Calculated properties

Within r²SCAN+rVV10, Ba2InBiP (P21/m) is found to have a reflectance at 450 nm of 36 %, a reflectance at 550 nm of 33 %, a reflectance at 633 nm of 32 % and a reflectance at 650 nm of 32 %.